Calculated properties

We ran HSE06+D3 on CS2 [Pbcn] and found that its calculated density is 1.390 g/cc, its mean nearest-neighbour distance is 1.542 angstrom, its a is 6.092 angstrom, its length of lattice vector b is 8.016 angstrom, its c is 7.451 angstrom and its mean first-shell distance at the S site is 1.542 angstrom. When CS2 (phase not stated) is measured, the density is 1.5539 g/cm³ (157.5 K).